According to PET-OMat-S (machine-learned potential), a neutral Pd-on-Ga antisite (4-fold site) in Y2Pd4Ga3Ge (P-4m2, tetragonal) (30-atom supercell, referenced to the pure elements) has a formation energy of 0.27 eV.
According to WC, neutral B in an interstitial position in MgCu9In2 (C2/m, monoclinic) (36-atom supercell, referenced to the pure elements) (remark: doubtful: it includes the strain energy of another functional's geometry) has a formation energy of 1.46 eV.